DFT results

RPBE//r²SCAN+rVV10 gives the reaction MoO2Cl2 → MoO2Cl* + Cl* (dissociative adsorption) on Ge(100)-p(2×2) with tilted dimers and no adsorbates (1.28 nm² simulation cell) (remark: not checked against measurements; its electronic state is in doubt) a reaction energy with the separated reactants as the zero of energy, to the product of -0.71 eV.
ωB97M-V/SMD//B3LYP-D4 gives aqueous-phase scission of the silicon–oxygen bond in Si(OSiH3)(OH)2-OSiH3 (a molecular model for SiO2) by the HF2⁻ ion (6 additional explicit H₂O, etchant at 1 mol L⁻¹, associative reaction path) (remark: this method missed its lab check) a gas-phase ΔEel part of the activation Gibbs energy at 25 °C of -46.5 kJ mol⁻¹, a continuum solvation contribution to the Gibbs energy of activation at 25 °C of 16.1 kJ mol⁻¹, a ZPE contribution to ΔG‡ at 25 °C of 12.5 kJ mol⁻¹, a ΔH_therm contribution to ΔG‡(25 °C) of -3.5 kJ mol⁻¹ and an entropic contribution (−TΔS‡) to the Gibbs free energy of activation at 25 °C of 65.0 kJ mol⁻¹.
r²SCAN + T-matrix and Boltzmann transport gives the point defect Se_O in indium gallium zinc oxide (R3m) (1×10^20 uncharged defects per cm³ at oxygen positions with 1 Ga and 3 Zn in the first shell, ordered lattice) (remark: this method missed its lab check; the real, disordered material conducts heat much less well) an average mass-only phonon-defect scattering rate at 1.5 THz of 0.54 ns⁻¹.
r²SCAN ΔSCF gives the Si_Al–Si_Al complex in zinc-blende aluminum arsenide (F-43m) (charge 0, atom: Si with 3 As at 2.40 Å and 3 Al at 2.94 to 2.96 Å, part of the defect) (remark: such values missed their lab check; one k-point can split like atoms by about 0.3 eV; the frozen core may make Si's shifts 10 to 20% too large) an initial-state term of ΔEB(Si 2p) (reference: Si on the Al site, defect charge +1) of -1.61 eV.
LAK on r²SCAN geometries gives an In atom (bonded to 6 O at 2.12 to 2.32 Å) in non-crystalline In–Ga–Zn oxide with [In]:[Ga]:[Zn] = 5:1:6 (quenched sample no. 7, free of defects) (remark: such values missed their lab check, which had only other elements; a learned potential made the glass) a ¹¹⁵In NQCC (C_Q) of 223 MHz.
rev-vdW-DF2//r²SCAN+rVV10 gives the reaction Te (adatom) + As (top layer) → Te (top layer) + As (adatom) (incorporation of an adatom) on clean Si(001)-(2×1) surface with As as the topmost atomic layer (2.36 nm² simulation cell) (remark: not checked against measurements) an incorporation energy (negative if favorable) of 0.87 eV.
r²SCAN on HSE06 geometries predicts that the S_O–Si_Hf complex in baddeleyite-type hafnium dioxide (charge -1, spin 1/2, on the O site with 4 Hf at a mean 2.20 Å, about C1 symmetry, nucleus: O with 3 Hf at 2.04 to 2.18 Å, 4.84 Å from the atom with the most spin) (remark: this charge is never the stable one) has a ¹⁷O quadrupole coupling constant of 0.82 MHz and a N↑ − N↓ in the atom's Voronoi cell of 0.025 electrons.
rev-vdW-DF2 predicts that Si2H6(ads) → SiH3SiH2(ads) + H(ads) over O-precovered (13.4 per nm²) Ru/Si-terminated RuSi(110) of the CsCl type (periodic surface cell of 0.97 square nanometres) (remark: the layer has a lower arrangement that the search missed; the saddle has no imaginary mode on a rigid slab; the surface itself rearranges; may include a further rebuilding of the surface; DFT didn't follow the whole path) has a dTS(Si-H), breaking bond of 2.01 Å, a total net Bader charge of the adsorbed species in the TS geometry of 0.28 e and a ΔE_ZPE‡ for the forward reaction of -0.01 eV.
r²SCAN predicts that a Zn atom (bonded to 4 O; 3.70 Å from the defect) at an O vacancy (charge +2; the missing O was bonded to 2 Ga and 1 Zn; nearest metals Ga at 2.0 Å, Ga at 2.4 Å, Zn at 2.9 Å, Ga at 3.0 Å and Zn at 3.7 Å) in non-crystalline Ga-Zn oxide of metal composition Ga:Zn = 2:1 (remark: such values missed their lab check; a learned potential made the glass; includes a lasting rearrangement of the glass) has a C_Q(⁶⁷Zn) of 23.5 MHz and an EFG asymmetry parameter η of 0.08.
PBEsol on HSE06 geometries gives the Be_Al–Zr_Al complex in wurtzite aluminum nitride (P63mc) (charge +1, spin 1/2, about C1 symmetry, nucleus: N with 4 Al at 1.89 to 1.90 Å, 2.88 Å from the atom with the most spin) a ¹⁴N isotropic hyperfine coupling constant of 2.60 MHz, a nitrogen-14 anisotropic hyperfine parameter (A∥ − a)/2 of 3.26 MHz, a ¹⁴N nuclear quadrupole coupling constant of 0.35 MHz and a N↑ − N↓ in the atom's Voronoi cell of 0.061 electrons.
r²SCAN+rVV10//rev-vdW-DF2 gives the decomposition of surface-bound NH3 to surface-bound NH2 and H on Mo(110) with 3.6 coadsorbed PF3 per nm² (periodic surface cell of 1.12 square nanometres) (remark: the same calculation in rev-vdW-DF2 missed its lab check on clean surfaces' barriers; any barrier to entering the layer is left out) a transition-state energy referenced to the vapour-phase reactant of -0.64 eV.
r²SCAN predicts that the V_O–V_Zr complex in HZO (Pc) (on the O sublattice with 1 Hf and 2 Zr neighbours, average bond length 2.11 Å, total magnetization 1 μB for q = +1 and 0 μB for q = 0, in a metastable structure at q = +1) has a total mass-weighted distortion ΔQ (+1/0) of 2.79 amu^½ Å and a maximum atomic displacement between charge states +1 and 0 of 0.15 Å.
RPBE//rev-vdW-DF2 gives SiH2I on the Ni-terminated (100) surface of δ-Ni2Si (axes b < a < c) bearing 2.9 CH2CHCH2 species per nm² (periodic surface cell of 1.05 square nanometres) (remark: the same calculation in rev-vdW-DF2 missed its lab check on clean surfaces) a formation energy relative to SiH4(g), HI(g) and H2(g) of -0.59 eV.
RPBE//rev-vdW-DF2 gives the H2O adsorbate on Ir(211) with an existing adlayer of 1.6 C5H4Me per nm² (periodic surface cell of 1.82 square nanometres) (remark: the same calculation in rev-vdW-DF2 missed its lab check on clean surfaces) an adsorption energy, with more negative values meaning stronger binding of -0.16 eV.
transition-state theory on HSE06-D3(BJ)//r²SCAN+rVV10 predicts that the reaction O-H* + ZnEt2 → O-ZnEt* + C2H6 (first ligand exchange) on hydroxylated bixbyite Y2O3(111), with 3.1 bridging OH per nm² (1.94 nm² cell) (remark: r2SCAN+rVV10 missed its lab check on barriers) has a log10 of the surface reaction rate constant in s⁻¹, starting from the adsorbed state, at 100 °C of -2.1, a log10 of the surface reaction rate constant in s⁻¹, starting from the adsorbed state, at 200 °C of 1.0, a log10 of the surface reaction rate constant in s⁻¹, starting from the adsorbed state, at 300 °C of 3.1 and a log10 of the surface reaction rate constant in s⁻¹, starting from the adsorbed state, at 400 °C of 4.5.
GGA-PBEsol predicts that the band of the O-H stretch of hydrogen-bonded OH bonded to Hf and Si (one mode per cell) at the reacting site after the step O-HfCl3* + H2O2 → O-HfCl2(OOH)* + HCl (earlier: HfCl4 binds at O-H and loses Cl as HCl) on α-cristobalite SiO2(101) with 4.9 single silanols per nm² (1.6 nm² cell) (remark: such values missed their lab check in r2SCAN+rVV10; the product may have lower forms) has a harmonic vibrational wavenumber ν̃ of 3114 cm⁻¹.
GGA-PBEsol predicts that diffusion of the pair of substitutional Si and a vacancy on Ni sites along the coincidence interface of NiAl(110) with Si-terminated 3C-SiC(111) (lattices matched 10:14 by surface cells, in-plane rotation 10.9°, SiC lattice strained to fit by 1.4% and -0.6%) (remark: the same calculation in r2SCAN missed its lab check; an idealized interface; a path might leave an antisite behind; the defect's lowest form includes an antisite, and might come apart) has a lowest-direction migration energy relative to bulk of 0.58 eV and a migration barrier in the easiest direction minus the bulk's, plus the segregation energy of -0.46 eV.
r²SCAN predicts that an O atom (bonded to 3 In; 3.48 Å from the defect) at an O vacancy with one H 2.4 Å away (charge -1; as H on metal; the missing O was bonded to 1 In, 1 Ga and 2 Zn; the metals nearest to the vacant site are In at 1.7 Å, In at 1.9 Å, Ga at 2.5 Å, In at 2.5 Å and In at 3.4 Å) in non-crystalline In–Ga–Zn oxide with [In]:[Ga]:[Zn] = 3:2:1 (remark: such values missed their lab check; a learned potential made the glass; it may ionize in a larger cell; metals trap two of the electrons, and in HSE06 such forms are almost never as stable as charge +1) has a ¹⁷O C_Q of 3.93 MHz and an EFG asymmetry parameter η of 0.49.
r²SCAN predicts that an O atom (bonded to 3 Ga; 3.93 Å from the defect) at an O vacancy holding one H (charge -1; as H on metal; the missing O was bonded to 1 In and 3 Ga; nearest metals Ga at 1.4 Å, Ga at 2.0 Å, Ga at 2.3 Å, In at 3.1 Å and Ga at 3.3 Å) in non-crystalline In-Ga oxide of metal composition In:Ga = 1:2 (remark: not checked against measurements; a learned potential made the glass; metals trap two of the electrons, and in HSE06 such forms are almost never as stable as charge +1; without the cell's charged background, about 0.2 eV higher per unit of positive charge; with the core hole its sign may differ) has an initial-state oxygen 1s core-electron binding energy minus its mean value in the film without defects of -0.73 eV and an O 1s binding energy shift without final-state effects, relative to the same atom in the absence of the defect of 0.07 eV.
HSE06 on r²SCAN geometries gives Pd interstitial in a-HfO2 (net charge +1, Fermi energy at midgap, cell average over ground-state sites) (remark: not checked against measurements; a learned potential made the glass; the glass settled further in some cells) a solution energy relative to a free Pd atom of -1.48 eV.
r²SCAN+rVV10 predicts that one CO molecule in amorphous GeS2 (at one cell's lowest site, centred 2.98 Å from the nearest atom of the undisturbed glass, closest contact C to Ge 2.40 Å) (remark: not checked against measurements; a learned potential made the glass) has a solution energy (relative to the free gas, negative if bound) of -0.31 eV and a zero-point energy (ZPE) contribution to the energy of solution of 0.04 eV.
r²SCAN predicts that one impact of a neutral 50 eV Ar atom on bare Ru(0001) slab (normal incidence, impact line 0.77 Å from a top Ru atom and 1.30 Å from another Ru atom 2.0 Å below the top, slab at 0 K, at peak force on the projectile) (remark: not checked against measurements; one trajectory, not a mean) has a PE vs. resting slab + distant projectile of 27.86 eV.
r²SCAN on r²SCAN+rVV10 geometries gives an F atom (bonded to Mo; one of 2 alike) of intact adsorbed MoF6 on clean (100) surface of MgO (at a coverage of 0.71/nm²) (remark: a bond of the surface opens) a net Bader charge of the fluorine atom in the ground state of -0.53 e.
HSE gives a Si vacancy near the SiO2 interface with fully relaxed (001)-oriented Si0.25Ge0.75 (distance into Si0.25Ge0.75 from interface 1: 2.4 Å, first coordination shell of 2 Ge and 2 Si) (remark: one site in one model; includes a wider rearrangement of the stack; not converged with the cell's size; this method missed its lab check) a U_eff = E(q+1) + E(q−1) − 2E(q) at q = -1 of 0.25 eV.